Cu3MnNi4 (Fmm2, #42); DFT-r2SCAN; D_calc 8.865 g cm⁻³; nearest-neighbor distance averaged over all atoms 2.463 Å; a-axis lattice constant 5.038 Å; lattice parameter b 7.077 Å; c-axis lattice parameter 10.09 Å; average distance from Cu to its 12 nearest neighbors 2.523 Å
potassium hexafluoroosmate(V) (KOsF6) (R-3m, #166); DFT-r2SCAN (remark: doubtful); orientationally averaged effective hole mass (harmonic average) 5.776 m_0
OTi2Zr (Cmmm, #65); PET-OMat-S (machine-learned potential); cell volume per atom 15.0 Å^3/atom
TaCu2In (Fm-3m), +1% biaxial strain in the (110) plane; PET-OMat-S (machine-learned potential); lowest optical phonon frequency at Γ (imaginary shown as negative) 127.1 cm⁻¹
strontium aluminum niobate (Sr2AlNbO6) (I4/m, #87); DFT-r2SCAN (remark: doubtful); enthalpy of formation -3.30 eV per atom
BF5Na2 (I41/amd, #141); DFT-HSE06; calculated bandgap 8.66 eV
In5AlAs6 (P3m1), -2.25% uniaxial strain along [1-100]; PET-MAD-S 1.6+D3(BJ) (machine-learned potential); cell volume per atom 26.8 Å^3/atom
Nb2PtZr (P42/mmc, #131); DFT (LDA); enthalpy of formation -0.48 eV per atom
BiCaI6K (P312, #149); DD-PBE0; calculated bandgap 4.35 eV
HfSbZn (P4/nmm, #129); DFT-HSE06; enthalpy of formation -0.39 eV per atom
calcium zinc oxysulfide (CaZnOS) (P3m1, #156); DFT-HSE06; cell volume per atom 17.4 Å^3/atom
Ba3La2O9Y2 (R3, #146); DFT-r2SCAN; effective mass of electrons 0.57 m_0